| Crystal | Space group | System | Functional | Remark | Result |
|---|---|---|---|---|---|
| CsScS2 | R-3m | - | HSE06 hybrid DFT | - | computed Eg 2.63 eV |
| KRbMg3GeP4 | P2 | +2.4% uniaxial strain along [001], other dimensions held | DFT (PBEsol) | without LO-TO splitting | highest Γ-point phonon frequency 372 cm⁻¹ |